Computed values

## hexagonal PbCdSe2 (P6_3mc), (10-10) face, film thickness 11.0 Å
PET-OMat-S (machine-learned potential) results
surface energy: 0.12 J m-2

## monoclinic BaCuBSe3 (C2/m), (001) face, film thickness 7.1 Å
r2SCAN+D4+SOC results
remark: doubtful: it includes the strain energy of another functional's geometry
surface energy: 0.25 J m-2

## tetragonal CaHfIr (P4/nmm), (100) face, film thickness 6.7 Å
PBEsol results
surface energy: 1.40 J m-2

## tetragonal Ca3La4 (I4/mmm), (101) face, film thickness 11.1 Å
PBEsol results
surface energy: 0.76 J m-2

## hexagonal YbZnPb (P6_3mc), (10-10) face, film thickness 8.1 Å
PBEsol results
surface energy: 1.08 J m-2

## tetragonal RhCo2Ni (I4/mmm), (100) face, film thickness 7.1 Å
vdW-DF2 results
remark: doubtful: it includes the strain energy of another functional's geometry
surface energy: 1.73 J m-2

## cubic Ti6CSb2 (Fm-3m), (111) face, film thickness 14.3 Å
HSE06 results
remark: doubtful: it includes the strain energy of another functional's geometry
surface energy: 1.42 J m-2

## rhombohedral CuFeSb (R3m), (11-20) face, film thickness 8.1 Å
SOGGA results
remark: doubtful: it includes the strain energy of another functional's geometry
surface energy: 1.38 J m-2

## cubic La2AuGe (Fm-3m), (110) face, film thickness 5.3 Å
r2SCAN results
surface energy: 0.78 J m-2

## tetragonal YScRhPt (P4mm), (110) face, film thickness 9.4 Å
r2SCAN results
surface energy: 1.28 J m-2

## hexagonal SrCaGe (P-62m), (10-10) face, film thickness 20.8 Å
PBEsol results
surface energy: 0.72 J m-2

## monoclinic Sc3SiTe2 (C2/m), (010) face, film thickness 6.0 Å
HSE06 results
remark: doubtful: it includes the strain energy of another functional's geometry
surface energy: 1.47 J m-2

## Nb4AlC2As (P-6m2), (11-20) surface, 8.0 Å film
r2SCAN+D3(BJ) results
surface energy: 2.85 J m-2

## trigonal RhPd2In6 (P-3m1), (0001) face, film thickness 10.8 Å
WC results
remark: doubtful: it includes the strain energy of another functional's geometry
surface energy: 0.88 J m-2

## orthorhombic YMoN3 (Pmc2_1), (010) face, film thickness 11.8 Å
PBEsol results
surface energy: 1.00 J m-2

## tetragonal Cd2SPo (I-42d), (110) face, film thickness 8.9 Å
r2SCAN results
surface energy: 0.29 J m-2

## tetragonal TaRuAu (I4mm), (100) face, film thickness 13.2 Å
MACE-MPA-0 (machine-learned potential) results
surface energy: 2.20 J m-2

## tetragonal Cu8Ge (I4/mmm), (100) face, film thickness 15.3 Å
r2SCAN results
surface energy: 1.61 J m-2

## hexagonal Hf4AlC2Se (P-6m2), (11-20) face, film thickness 6.6 Å
PBEsol results
surface energy: 2.36 J m-2

## orthorhombic Sc2PtPdGa4 (Amm2), (010) face, film thickness 10.6 Å
HSE06 results
remark: doubtful: it includes the strain energy of another functional's geometry
surface energy: 1.61 J m-2

## tetragonal Hf2Co2In (P4/mbm), (100) face, film thickness 7.1 Å
r2SCAN+rVV10 results
surface energy: 2.23 J m-2

## KRh2P2 (I4/mmm), (100) surface, 5.8 Å film
r2SCAN+D3(BJ)-ATM results
surface energy: 1.31 J m-2

## Sc5NiAg4 (P4/mmm), (110) surface, 6.9 Å film
PBEsol results
surface energy: 1.28 J m-2

## trigonal TlCdSbBr6 (P312), (11-20) face, film thickness 3.6 Å
HSE06 results
surface energy: 0.11 J m-2

## tetragonal Hf3Mn2Ag (P4/mmm), (110) face, film thickness 4.4 Å
PBEsol+SOC results
surface energy: 1.97 J m-2

## orthorhombic LiCNS (Pnma), (010) face, film thickness 9.1 Å
PBEsol+D3(BJ) results
remark: doubtful: it includes the strain energy of another functional's geometry
surface energy: 0.40 J m-2

## rhombohedral GdTlSe2 (R-3m), (11-20) face, film thickness 8.3 Å
HSE06 results
remark: doubtful: it includes the strain energy of another functional's geometry
surface energy: 0.55 J m-2

## monoclinic CsCo3O6 (C2/m), (010) face, film thickness 8.4 Å
PBEsol results
surface energy: 1.09 J m-2

## orthorhombic IrPdGe2 (Pmn2_1), (100) face, film thickness 10.9 Å
PET-OMAD-S (machine-learned potential) results
surface energy: 1.64 J m-2

## CoNiZn2 (Fm-3m), (110) surface, 4.0 Å film
PET-OMat-S (machine-learned potential) results
surface energy: 1.47 J m-2

## Ti5ZnSb2 (I4/mcm), (100) surface, 10.4 Å film
r2SCAN results
surface energy: 1.56 J m-2

## SrS2 (C2/c), (010) surface, 6.7 Å film
r2SCAN results
surface energy: 0.81 J m-2